{"formula": "AgSe3", "sg": "Im-3m", "xc": "PBE", "formation energy [eV/atom]": 0.04}
{"formula": "AlIn2O6Sc", "sg": "R3", "xc": "MACE-MPA-0 (machine-learned potential)", "formation energy [eV/atom]": -2.52}